Calculated properties

| Compound | Symmetry | Functional | Computed lowest unoccupied minus highest occupied band energy on the Brillouin-zone sampling grid (can exceed the band gap, 0 if smaller than 0.1 eV) [eV] |
|---|---|---|---|
| MnGa$_2$O$_5$ | #63 | r2SCAN meta-GGA | 0.94 |